formula	case	functional	remark	result
a-Si$_{3}$N$_{4}$ with 4.3 NH$_{2}$/nm² and 4.3 NH/nm²	reaction [C11H19O2]* + MoCl5 → Cl* + [C11H19O2]MoCl4 at a full inhibitor layer of 2,2,6,6-tetramethyl-3,5-heptanedione (enol) (bound by Hthd + NH2* → C11H19O2* + NH3; 1.7 per nm²), 1.16 nm² surface unit cell	rev-vdW-DF2//r²SCAN+rVV10	not checked against measurements; a structure isn't fully relaxed; from a constrained structure, not a true saddle; its edge-sharing tetrahedra may be unusually reactive; one patch of a glass that a learned potential made; the slab has a lower form	transition-state energy (relative to the separated reactants) 4.52 eV
methylated amorphous SiO2 (a model of SiOCH), with 2.8 Si-CH3 and 1.4 OH per nm²	reaction [C5H8O2]H* + RuO4 → [C5H8O2]ORuO2(OH)* at a full inhibitor layer of pivalic acid (bound by tBuCOOH + OH* → C5H9O2* + H2O; 0.7 per nm²), 1.45 nm² cell	rev-vdW-DF2//r²SCAN+rVV10	not checked against measurements; one patch of a glass that a learned potential made; the slab may have a lower form	transition-state energy (relative to the separated reactants) 0.79 eV; activation barrier (from the adsorbed state) 1.25 eV; reaction energy (from the separated reactants to the adsorbed products) -0.97 eV